Calculated properties

Bi3GaSb2O11 (space group #7) | r2SCAN shifted to the HSE06 gap + spin-orbit coupling | direct absorption edge (α = 1 μm⁻¹): 3.99 eV | calculated absorption onset relative to the band gap: 0.08 eV | direct absorption edge (α = 10 μm⁻¹): 4.44 eV | absorption coefficient at 589 nm from direct transitions: 0.00 per μm | η_max of an ideal 0.5 μm thick solar cell (direct transitions only): 0.0 %
SrCaCuAs2 (space group #36) | r2SCAN | strontium electric field gradient (V_zz): 5.66 ×10²¹ V/m² | quadrupole asymmetry parameter for strontium: 0.52 | magnitude of the Sr quadrupole coupling constant: 41.7 MHz | max. NQR freq. (Sr): 6.80 MHz | calcium electric field gradient (V_zz): 1.20 ×10²¹ V/m² | quadrupole asymmetry parameter for calcium: 0.32
Sc4Co5Al (space group #123) | r2SCAN | K_0: 108 GPa
Ba2LaPaS6 (space group #14) | r2SCAN+rVV10 | ⟨q_Bader⟩(Ba): 1.53 e | ⟨q_Bader⟩(La): 1.92 e | ⟨q_Bader⟩(Pa): 2.37 e | ⟨q_Bader⟩(S): -1.22 e
calcium copper arsenate hydroxide (CaCu(AsO4)(OH)) (space group #19) | r2SCAN | E_f: -1.76 eV atom⁻¹
MgNi2Sn (space group #194), Sn-119 Mossbauer data | r2SCAN | Sn IS vs. CaSnO3 or SnO2: 1.68 mm/s | Sn quadrupole splitting: -1.98 mm/s | tin electric field gradient (V_zz): 23.9 ×10²¹ V/m² | quadrupole asymmetry parameter for tin: 0.00
FeRhAl2 (space group I4/mmm) | r2SCAN | NN Fe–Al separation: 2.57 angstrom | NN Rh–Al separation: 2.57 angstrom
CsYO2 (space group #194) | r2SCAN | electron DOS effective mass: 1.2 m₀ | effective DOS N_c (T = 300 K): 3.3e+19 cm⁻³ | energy of the next conduction band above the lowest one: 0.33 eV | hole effective mass m_h*: 1.9 m₀ | m*_DOS,h: 2.1 m₀ | N_V (300 K): 7.6e+19 cm⁻³
BaPdNpO6 (space group P-31c) | r2SCAN | E_f: -2.28 eV atom⁻¹
La3Pd8Ag (space group R3m) | r2SCAN (remark: metallic, and in good metals electrons carry most of the heat) | K/G: 3.29 | longitudinal speed of sound: 3.95 km/s | transverse elastic wave velocity v_t: 1.84 km/s | Debye sound velocity v_D: 2.07 km/s | T_D: 230 K | minimum lattice thermal conductivity: 0.59 W/m·K
Ti6PdC4 (space group Cmcm) | r2SCAN | small-sphere absorption in water over the 400–700 nm range: 13 μm²/μm³ | small-sphere absorption in water over the 700–1350 nm range: 6.3 μm²/μm³
Rb2AcPuO6 (space group #225) | r2SCAN+U | ⟨q_Bader⟩(Rb): 0.86 e | ⟨q_Bader⟩(Ac): 2.31 e | ⟨q_Bader⟩(Pu): 2.76 e | ⟨q_Bader⟩(O): -1.13 e
Rb3NaMn2O8 (space group #164) | r2SCAN+U shifted to the HSE06 gap | calculated absorption onset relative to the band gap: 0.17 eV | direct absorption edge (α = 10 μm⁻¹): 3.66 eV | absorption coefficient at 589 nm from direct transitions: 5.4 per μm | η_max of an ideal 0.5 μm thick solar cell (direct transitions only): 13.8 %
C13H17BO3 (space group #2) | r2SCAN+rVV10 | boron electric field gradient (V_zz): 2.91 ×10²¹ V/m² | quadrupole asymmetry parameter for boron: 0.53 | magnitude of the B quadrupole coupling constant: 2.85 MHz | max. NQR freq. (B): 1.49 MHz
YCo2In5 (space group #71) | r2SCAN | calculated band-gap energy: 0.00 eV
Rb3FeS3 (space group #14) | r2SCAN+rVV10 | iron electric field gradient (V_zz): 3.86 ×10²¹ V/m² | quadrupole asymmetry parameter for iron: 0.41
Sr2MgCu2Zn (space group #72) | r2SCAN | ρλ product along the least favorable axis: 36.7 ×10⁻¹⁶ Ω m²
V2OF5 (space group #1) | r2SCAN+U | spin splitting between the valence band edges: 0.05 eV | opposite-spin conduction band edge above the CBM: 0.09 eV
Hg(PF6)I (space group #1) | r2SCAN + spin-orbit coupling | r2SCAN band gap with spin-orbit coupling: 2.00 eV
SrAgSi (space group #119) | r2SCAN | modulus of rigidity: 19.7 GPa | elastic modulus: 52.7 GPa | Poisson ratio: 0.34 | calculated density: 4.92 g/cm^3 | bulk modulus: 52.9 GPa | universal anisotropy factor A_U: 0.34
Y2CuIn8 (space group #123) | r2SCAN | E_f: -0.39 eV atom⁻¹
CaNiSi2 (space group #63) | r2SCAN (remark: metallic, and in good metals electrons carry most of the heat) | electronic thermal conductivity from the Wiedemann–Franz law at 300 K: 39 W/m·K | K/G: 1.73 | longitudinal speed of sound: 6.84 km/s | transverse elastic wave velocity v_t: 3.91 km/s | Debye sound velocity v_D: 4.35 km/s | T_D: 506 K | minimum lattice thermal conductivity: 1.3 W/m·K
BaY4Si3O13 (space group P63) | r2SCAN | conduction-band effective mass parallel to the ab plane: 4.7 m₀ | conduction-band effective mass along c: 0.88 m₀
ScRuSb (space group P-62m) | r2SCAN | plasma frequency ω_p: 3.63 eV | rms band velocity at the Fermi level: 5.05 ×10⁵ m/s | figure of merit ρ_0λ: 20.0 ×10⁻¹⁶ Ω m² | minimum plasma frequency: 1.48 eV | plasma frequency along the direction where it is highest: 5.92 eV | product of resistivity and electron mean free path along the most favourable axis: 7.83 ×10⁻¹⁶ Ω m²
perovskite calcium hafnium sulfide | r2SCAN | elastic tensor component C44: 30.4 GPa | elastic tensor component C55: 52.7 GPa | elastic tensor component C66: 49.0 GPa
Ag4TeS (space group #15) | r2SCAN | S 3p electron count per atom (filled states): 5.0 | band center ε_3p − E_F of occupied S states: -3.89 eV
Mg3PtAl3Sn2 (space group #189) | r2SCAN | bare Drude plasma energy: 4.44 eV | lowest bare plasma energy over all polarisations: 3.33 eV | lowest plasmon frequency: 14.99 eV | solar absorptance of an opaque sample: 40 % | daylight transmittance of a 10 nm film: 11 % | energy width ΔE of the hyperbolic window: 0.12 eV
Sr2ZnGa (space group Fm-3m) | r2SCAN | cell volume per atom: 29.2 Å³/atom
Cs5BrCl4 (space group #87) | r2SCAN+rVV10 | electron DOS effective mass: 0.41 m₀ | effective DOS N_c (T = 300 K): 6.5e+18 cm⁻³ | energy of the next conduction band above the lowest one: 0.91 eV | hole effective mass m_h*: 1.7 m₀ | m*_DOS,h: 7.8 m₀ | N_V (300 K): 5.5e+20 cm⁻³
La3Zn2Ge3 (space group #63) | r2SCAN | E_f: -0.76 eV atom⁻¹
ZrTiMn (space group #74) | r2SCAN | d(log moment)/d(log volume): 1.00 | bulk modulus: 87.2 GPa
erbium oxysulfide (Er2O2S) (space group #164) | HSE06 (remark: 4f levels left out) | calculated smallest valence-to-conduction band separation at the same k-point: 4.29 eV